formula & case & method & remark & result \\
\hline
atomic Si adsorbed on Rh(111) precovered with 7.0 SiCl per nm² & 1.01 nm² cell & RPBE//rev-vdW-DF2 & the same calculation in rev-vdW-DF2 missed its lab check on clean surfaces & formation energy (reference species: SiH$_{4}$(g), H$_{2}$(g)) -0.64 eV; change in adsorption energy relative to the clean surface (positive = weaker binding) 0.41 eV \\
O$_{2}$ interstitial in amorphous In-Zn oxide with a cation ratio of In:Zn = 1:3 & at a site beside a void where it rests at charge 0 as a triplet O2 molecule, with O bonded to Zn at 2.36 Å, and O bonded to Zn at 2.31 Å, Fermi level at the conduction band minimum, against O2 gas & r2SCAN & a learned potential made the glass; not checked against measurements, and a related check on crystals missed; without dispersion; one site in one model; includes a lasting rearrangement of the glass & energy required to form the defect in charge state 0 1.86 eV \\
Cl occupying the oxygen site in amorphous 1:3:2 In-Ga-Zn oxide & mean over sites, Fermi level at the conduction band minimum, against ½Cl2 and ½O2 & r2SCAN & a learned potential made the glass; not checked against measurements; some of its traps are shallow in r2SCAN, and may ionise in a larger cell & energy required to form the defect in charge state -1 2.99 eV \\
CHCCHCCHCO adsorbate on Ru(0001) & - & RPBE//rev-vdW-DF2 & the same calculation in rev-vdW-DF2 missed its lab check & E$_{form}$ (ref. CH$_{4}$(g), H$_{2}$O(g), H$_{2}$(g)) 7.91 eV \\
SiH$_{2}$Cl adsorbed at the Ru/Si-terminated (110) face of CsCl-type RuSi & - & rev-vdW-DF2 & this method missed its lab check & E$_{form}$ (ref. SiH$_{4}$(g), HCl(g), H$_{2}$(g)) -2.23 eV \\
SiHF$_{2}$ adsorbed on Si-terminated t-MoSi$_{2}$(112) & - & r2SCAN+rVV10//rev-vdW-DF2 & the same calculation in rev-vdW-DF2 missed its lab check; some starts fell apart, so it may be short-lived & E$_{form}$ (ref. HF(g), SiH$_{4}$(g), H$_{2}$(g)) -3.42 eV \\
adsorbed cyclo-C(CH$_{2}$CH$_{3}$)(O)CHCHCHCH on the (110) surface of molybdenum & - & r2SCAN+rVV10//rev-vdW-DF2 & the same calculation in rev-vdW-DF2 missed its lab check & E$_{form}$ (ref. CH$_{4}$(g), H$_{2}$O(g), H$_{2}$(g)) 4.91 eV \\
adsorbed CH$_{3}$CC on the Si-terminated (011) surface of MnP-type RhSi (axis convention b < a < c) & - & r2SCAN+rVV10//rev-vdW-DF2 & the same calculation in rev-vdW-DF2 missed its lab check & formation energy (reference species: CH$_{4}$(g), H$_{2}$(g)) 3.96 eV \\
BBB adsorbate on Ir(111) & - & r2SCAN+rVV10//rev-vdW-DF2 & the same calculation in rev-vdW-DF2 missed its lab check & formation energy (reference species: BH$_{3}$(g), H$_{2}$(g)) -4.54 eV \\
peroxide center from intrinsic hole trapping (q = +2) in InGaZnO$_{4}$ quenched to the amorphous state at 3 K/ps & on atoms within a few Å of an O site at the top of the valence band, originally bonded to Ga at 1.86 Å, Zn at 2.01 Å, Ga at 2.08 Å, Zn at 2.16 Å, Fermi level at the conduction band minimum, against the perfect film & DD-PBE0 & a learned potential made the glass; not checked against measurements, and a related check on crystals missed; one site in one model; includes a lasting rearrangement of the glass & energy required to form the defect in charge state +2 4.34 eV \\
SiN(C(CH$_{3}$)(NCH$_{3}$))(CH$_{3}$) on a δ-Ni$_{2}$Si(100) surface with an outermost Ni layer (Miller indices for b < a < c) & - & rev-vdW-DF2 & this method missed its lab check; the surface itself rearranges & E$_{f}$ (vs. CH$_{4}$(g), NH$_{3}$(g), SiH$_{4}$(g), H$_{2}$(g)) 2.05 eV \\
missing N atom near the SiO$_{2}$-on-Si$_{3}$N$_{4}$ interface & 3.6 Å into the amorphous Si3N4 from interface 2, at a site bonded to 3 Si, Fermi level at the VBM of amorphous Si3N4, against N2 molecules & HSE06 & one site in one model; not converged with the cell's size; not checked against measurements & formation energy of the +1 charge state 2.26 eV \\
Ta(CO)4 adsorbed on Al-terminated Al3Ta(110) & - & rev-vdW-DF2 & this method missed its lab check & E$_{form}$ using solid Ta and CH$_{4}$, H$_{2}$O and H$_{2}$ gases as references 6.12 eV \\
Al/Rh-terminated RhAl(110) with adsorbed CHCHCHC & - & rev-vdW-DF2 & this method missed its lab check & formation energy (reference species: CH$_{4}$(g), H$_{2}$(g)) 5.27 eV \\
one H atom captured in an O vacancy in a-InGaZnO_x (In:Ga:Zn = 1:4:1) & mean over 6 sites with 3 Ga around the site, Fermi level at the conduction band minimum, against ½O2 and ½H2 & HSE06 & a learned potential made the glass; not checked against measurements & energy required to form the defect in charge state +1 3.66 eV \\
V_N near the Si$_{3}$N$_{4}$/Si(001) interface & 0.5 Å into the Si from interface 2, at a site bonded to 3 Si, Fermi level at the VBM of Si, against N2 molecules & HSE06 & one site in one model; not checked against measurements & formation energy of the +1 charge state 3.43 eV \\
Ni(CH$_{2}$CHCH) adsorbate on the NiAl(110) slab with mixed Al–Ni termination and a pre-existing adlayer of 6.4 Al(CH$_{3}$) units per nm² & 0.94 nm² cell & optB88-vdW//rev-vdW-DF2 & the same calculation in rev-vdW-DF2 missed its lab check on clean surfaces; the layer rearranges into a higher form than its reference, and a lower one may exist; an adsorbed state may be short-lived & ΔE$_{f}$ (vs. Ni(s), CH$_{4}$(g), H$_{2}$(g)) 4.38 eV; change in adsorption energy relative to the clean surface (positive = weaker binding) 0.55 eV \\
V_O near the Al$_{2}$O$_{3}$/GaN(0001) interface & 3.8 Å into the amorphous Al2O3 from interface 2, the N face, (000-1), of GaN against Al2O3, at a site bonded to 4 Al, Fermi level at the VBM of GaN, against O2 molecules & r2SCAN & one site in one model; not checked against measurements & formation energy of the +1 charge state 4.31 eV; formation energy of the 0 charge state 6.91 eV \\
Al/Ir-terminated IrAl(110) with adsorbed Ir(PF$_{3}$)$_{4}$ & - & RPBE//rev-vdW-DF2 & the same calculation in rev-vdW-DF2 missed its lab check; some starts fell apart, so it may be short-lived & E$_{form}$ using solid Ir and HF, PH$_{3}$ and H$_{2}$ gases as references -4.77 eV \\
Cp adsorbed on Co(0001) & - & RPBE//rev-vdW-DF2 & the same calculation in rev-vdW-DF2 missed its lab check & formation energy (reference species: CH$_{4}$(g), H$_{2}$(g)) 6.26 eV \\
AlCl3F adsorbed on Al-terminated γ-TiAl(110) & - & optB88-vdW//rev-vdW-DF2 & the same calculation in rev-vdW-DF2 missed its lab check & E$_{form}$ using solid Al and HCl, HF and H$_{2}$ gases as references -6.89 eV \\
SiC/PtSi(011), Si-terminated, axes b < a < c & - & RPBE//rev-vdW-DF2 & the same calculation in rev-vdW-DF2 missed its lab check & E$_{form}$ (ref. CH$_{4}$(g), SiH$_{4}$(g), H$_{2}$(g)) 3.21 eV \\
CH3CHOH adsorbed on W(110) & - & optB88-vdW//rev-vdW-DF2 & the same calculation in rev-vdW-DF2 missed its lab check & E$_{form}$ (ref. CH$_{4}$(g), H$_{2}$O(g), H$_{2}$(g)) 0.92 eV \\
CH$_{3}$CHCHC* on Al-terminated θ-CuAl$_{2}$(001) & - & rev-vdW-DF2 & this method missed its lab check & formation energy (reference species: CH$_{4}$(g), H$_{2}$(g)) 3.62 eV \\
CH3CH2CH2C adsorbed on Ni/Si-terminated NiSi(111) & - & RPBE//rev-vdW-DF2 & the same calculation in rev-vdW-DF2 missed its lab check & formation energy (reference species: CH$_{4}$(g), H$_{2}$(g)) 3.83 eV \\
O_i in a-Ga$_{2}$O$_{3}$ & at a site where it rests at charge 0 as a peroxide ion, with O bonded to Ga at 1.89 Å, Ga at 2.02 Å, and O bonded to Ga at 1.88 Å, Ga at 2.05 Å, Fermi level at the conduction band minimum, against ½O2 & r2SCAN & a learned potential made the glass; not checked against measurements, and a related check on crystals missed; a single hole may be bound too weakly; one site in one model & energy required to form the defect in charge state -1 0.24 eV \\
Al(CH3CH(CH2)CH3)2 adsorbed on Al/Co-terminated CoAl(110) & - & optB88-vdW//rev-vdW-DF2 & the same calculation in rev-vdW-DF2 missed its lab check & ΔE$_{f}$ (vs. Al(s), CH$_{4}$(g), H$_{2}$(g)) 2.92 eV \\
O vacancy near the interface of SiO$_{2}$ on the polar faces of 4H-SiC & 2.6 Å into the amorphous SiO2 from interface 1, the Si face, (0001), of 4H-SiC against SiO2, at a site bonded to 2 Si, Fermi level at the VBM of 4H-SiC, against O2 molecules & r2SCAN & one site in one model; the carrier is trapped on other atoms nearby; not checked against measurements & formation energy of the +1 charge state 5.68 eV \\
SiF$_{2}$I adsorbed on Si-terminated t-WSi$_{2}$(112) & - & r2SCAN+rVV10//rev-vdW-DF2 & the same calculation in rev-vdW-DF2 missed its lab check; some starts fell apart, so it may be short-lived & E$_{f}$ (vs. HF(g), SiH$_{4}$(g), HI(g), H$_{2}$(g)) -4.46 eV \\
Cl occupying the oxygen site in amorphous 1:1:4 In-Ga-Zn oxide & at an O site originally bonded to Ga at 1.85 Å, Ga at 1.85 Å, Zn at 1.92 Å, Fermi level at the conduction band minimum, against ½Cl2 and ½O2 & HISS & a learned potential made the glass; not checked against measurements; one site in one model; includes a lasting rearrangement of the glass & energy required to form the defect in charge state -1 3.82 eV \\
O vacancy near the amorphous Al$_{2}$O$_{3}$/β-Ga$_{2}$O$_{3}$($\bar{2}$01) interface & 4.4 Å into the amorphous Al2O3 from interface 2, at a site bonded to 3 Al, Fermi level at the VBM of β-Ga2O3, against O2 molecules & r2SCAN & one site in one model; a nearby site is lower; a lower state of another sort isn't counted; a lower structure may be missing; not checked against measurements & formation energy of the +2 charge state -0.06 eV \\
acac adsorbed on Si-terminated CoSi2(111) precovered with 4.0 Si per nm² & 1.49 nm² cell, acac: acetylacetonate & RPBE//rev-vdW-DF2 & the same calculation in rev-vdW-DF2 missed its lab check on clean surfaces; the surface itself rearranges & E$_{form}$ (ref. CH$_{4}$(g), H$_{2}$O(g), H$_{2}$(g)) 5.82 eV \\